| crystal | case | method | remark | activation energy from the adsorbed state [eV] | ΔE‡ relative to separated reactants [eV] | reverse barrier from an intermediate [eV] |
|---|---|---|---|---|---|---|
| α-cristobalite SiO2(101) with 4.9 single silanols per nm² | reaction Mg-O-H* + SiH3(NiPr2) → Mg-O-SiH3* + HNiPr2 (next cycle's ligand exchange; following O-H* + MgCp2 → O-Mg(C5H5)* + CpH and then O-Mg(C5H5)* + H2O → O-Mg(OH)* + CpH; the grafted Mg is bonded to two O and one OH of the surface), 1.63 nm² cell | HSE06-D3(BJ)//r²SCAN+rVV10 | r2SCAN+rVV10 missed its lab check on barriers; a higher saddle may lie on the way; the reference surface relaxed to a lower form; the starting fragment isn't quite the equation's; the surface rearranged as it relaxed | 0.55 | -0.54 | 0.24 |